Computed values

According to HISS, V_O–2F complex near the interface of a-SiO₂ on a-InGaZnO₄ (in the amorphous InGaZnO₄, 0.8 Å away from interface 1) (remark: one site in one model; a lower structure may be missing; includes a wider rearrangement of the stack; not checked against measurements) has a binding energy (positive if bound) relative to 2 free F atoms (charge +2 before and after) of 6.40 eV and a binding energy (positive if bound) relative to 2 free F atoms (Fermi level at the VBM of amorphous InGaZnO4) of 6.40 eV.